With DFT-r2SCAN, we obtain for electron self-trapping in rutile TiO2 (space group P42/mnm, #136) a self-trapping energy EST of 0.10 eV, a depth of the level below the bottom of the conduction band of 0.72 eV and a distortion energy E_dist of 0.62 eV.
With r2SCAN+rVV10, we obtain for a (001)-oriented BaPd2Sb2 surface (space group I4/mmm, #139) (half a plane of Ba termination above Sb) a mean of the two principal surface stresses (tension positive) of 0.9 N/m.
With DFT-r2SCAN, we obtain for a (111)-oriented beta-TiIr surface (space group Pm-3m, #221) (half a plane of Ir termination above Ti) a surface energy σ of 1.81 J/m^2.
Calculations on the (10-10) surface of Y2O2(CN2) (space group P-3m1) (ending in half a plane of CN2 over YO) with DFT-r2SCAN yield a surface energy σ of 1.17 J/m^2.
With r2SCAN+rVV10, we obtain for the (111) surface of GeAsTe2 (space group Pmmm) (ending in half a plane of AsTe over GeTe) a work function of 4.58 eV.
Calculations on a S antisite on the Sb site in GeSb4S7 (space group P21/m, #11) (reduced coordinates (0.84, 0.25, 0.03), position 2e) with r2SCAN+rVV10 with HSE06 band edges yield a (+/−) transition level above the valence band of 0.55 eV and a (+/−) transition level below the conduction band of 1.08 eV.
With r2SCAN with HSE06 band edges, we obtain for a Br-on-Se substitution in fischesserite (Ag3AuSe2) a (+/0) donor level above the valence band of 0.88 eV and a (+/0) donor level below the conduction band of 0.01 eV.
With DFT-HSE06, we obtain for a Hf vacancy neighboring a Ti-on-Hf substitution in zircon-type HfSiO4 (remark: Ti_Hf–v_Hf(-5) may not be converged) a M_tot (q = -5) of 1 μB.
With r2SCAN with HSE06 band edges, we obtain for a F interstitial in PbFCl-type SrClF (under the most favorable growth conditions for the defect) (remark: further charges may be stable) a formation energy (EF = Eg/2) of 1.35 eV.
With r2SCAN+rVV10, we obtain for a (10-1)-oriented Bi3SbSe3 surface (space group P21/m, #11) (Bi termination above Sb, from the bulk band edges) a valence band maximum below the vacuum level of 4.91 eV.
Calculations on a (10-10)-oriented hexagonal-diamond Ge surface (Ge termination above Ge) with DFT-r2SCAN yield a mean of the two principal surface stresses (tension positive) of 0.1 N/m.
With r2SCAN with HSE06 band edges, we obtain for a Dy-on-Zr substitution in ZrO2 (space group Pca21, #29) (remark: 4f levels left out) a (0/−) acceptor level above the valence band of 0.73 eV and a (0/−) acceptor level below the conduction band of 4.76 eV.